Calculated properties

[r2SCAN on r2SCAN+rVV10 geometries] surface-hydroxylated m-HfO2(-111) (2.3 OH_t and 2.3 OH_br per nm²), surface O atom (bonded to 3 Hf, and to Hf of the adsorbate; 1.2 Å below the adsorbate-free surface's top heavy atom) beside the adsorbed product of the step O-Hf(C5H5)(NMe2)2* + O3 → O-Hf(NMe2)2(C5H5O3)* (earlier: HfCp(NMe2)3 binds at O-H and loses NMe2 as HNMe2), coverage 0.76 per nm² (remark: the product may have lower forms): O Bader charge (ground state) = -1.36 e, final-state Bader charge of O, including the core-hole charge = -0.83 e
[r2SCAN ΔSCF on r2SCAN+rVV10 geometries] hydroxylated (0001) surface of α-Al2O3 with a bridging OH density of 15.3 nm⁻², O atom (in a molecule with no bond to the surface; bonded to H and C; accepting 2 H bonds from O, donating an H bond to O) of intact adsorbed iPrOH, coverage 0.73 per nm²: EB(O 1s) (adsorbate-free surface E_vac = 0, calibrated to one experimental line) = 536.54 eV, ΔBE(O 1s) vs. the substrate peak = 2.30 eV, O 1s initial-state shift vs. the substrate line = 1.52 eV, final-state relaxation term in BE(O 1s) − BE(substrate O 1s) = 0.78 eV
[scalar-relativistic r2SCAN] an isolated pair of neutral Mg and Pb atoms, lowest electronic state found, head-on collision, by centre-of-mass energy (remark: not checked against measurements; lacks spin-orbit coupling, which matters here): classical turning point at 1 eV = 2.098 Å, classical turning point at 3 eV = 1.930 Å, classical turning point at 10 eV = 1.651 Å, classical turning point at 30 eV = 1.359 Å, classical turning point at 100 eV = 1.060 Å
[r2SCAN with HSE06 band edges] ZrO2 (Pca21), Cu on Zr's site (remark: less sure for a partly filled d or f shell; the host's gap may be too narrow; this method missed its lab check): trap level Et − Ev (2-/3-) = 3.71 eV, trap depth Ec − Et (2-/3-) = 1.79 eV
[HSE06 on r2SCAN+rVV10 geometries] non-polar orthorhombic (Pbcn) HfO2 with Mg on 3.12% of the cation sites and compensating vacancies on 1.56% of the O sites, clamped to the polar phase's (001) plane at -2% biaxial strain, in its own lowest orientation, one quasi-random Hf31MgO63 cell (remark: not checked against measurements): calculated band-gap energy (counting any defect levels) = 5.52 eV
[r2SCAN ΔSCF on HSE06 geometries] o-Hf0.5Zr0.5O2(100) on a-SiO2, Hf atom (bonded to 6 O at 2.05 to 2.10 Å; 2.3 Å from the defect's centre; 4.2 Å into the orthorhombic Hf0.5Zr0.5O2 from the interface) at an O vacancy (charge +2; 3.0 Å into the orthorhombic Hf0.5Zr0.5O2 from the interface) in a stack (remark: atoms' shifts narrowly missed their lab check; one small model of the interface; the alloy is an ordered stand-in; the frozen core made Hf's shifts 21% too large in test molecules): ΔEB(Hf 4f) relative to the same atom in the defect-free system = 0.44 eV
[r2SCAN+rVV10] one Ir atom on free-standing graphene with a divacancy rebuilt as three pentagons and three heptagons, where it lands: QB(Ir) = 0.24 e, atomic moment of iridium by Hirshfeld analysis = 0.49 μB, net magnetic moment (spin) = 1 μB, minimum Ir–C distance = 1.98 Å
[ωB97M-V//ωB97X-D3(BJ)] gas-phase reaction CoCp(CO)2 + SiCl(OSiH3)3 → CoCl(CO)2 + Si(OSiH3)3(cyclo[CHCHCHCHCH]), second reactant: a molecular model of a chloride; surface modeled: silica (remark: not checked against measurements): activation enthalpy at 298 K relative to the separated reactants on the triplet surface = 119.3 kJ/mol
[DFT-r2SCAN] zinc-blende Si0.5Ge0.5, Si interstitial (Si_i), an ordered alloy, charge 0, C1 symmetry, local vibrational mode: the 4th highest of 4, mostly of atoms other than the defect's Si, in a phonon gap: E_kin(atom)/E_kin(mode) for one Si at 2.50 Å from the defect Si = 0.35, fraction of the mode's kinetic energy on a Ge atom 2.55 Å from the defect's Si atom = 0.27, normalised kinetic energy distribution (KED) weight of the Ge atom contributing more to the mode out of 2 nearby = 0.06, mode kinetic energy fraction on the smaller contributor of 2 nearby Ge atoms = 0.06, E_kin(atom)/E_kin(mode) for one Si at 2.35 Å from the defect Si = 0.04, proportion of the vibrational mode's kinetic energy localised on the silicon of the defect = 0.02
[PW6B95-D3(BJ)//ωB97X-D3(BJ)] the gas-phase protolysis Ir(CH2CHCH2)(CO)3 + HCOOH → Ir(HCOO)(CO)3 + CH3CHCH2 (remark: the same calculation in ωB97M-V missed its lab check on activation energies): enthalpy barrier at 298 K with respect to the free reactants on the singlet potential energy surface = 98.0 kJ/mol
[rev-vdW-DF2] cleavage of chlorine from surface-bound SiCl2OH, with SiClOH and Cl both staying adsorbed, on tetragonal WSi2(112) terminated by silicon (remark: the saddle is mainly another motion than the bond's breaking): Si-Cl bond length in the transition state (breaking bond) = 2.22 Å, magnitude of the imaginary vibrational wavenumber at the saddle point, slab kept rigid = 52 1/cm, transition-state net Bader charge of the adsorbate = -0.41 e, ZPVE correction to the forward barrier height = 0.00 eV
[DFT-r2SCAN] monoclinic (P21/c) Hf0.5Zr0.5O2 with Sr on 3.12% of the cation sites and compensating vacancies on 1.56% of the O sites, clamped to the polar phase's (111) plane at +2% biaxial strain, in its own lowest orientation, one quasi-random Zr16Hf15SrO63 cell (remark: not checked against measurements): calculated band-gap energy (counting any defect levels) = 4.17 eV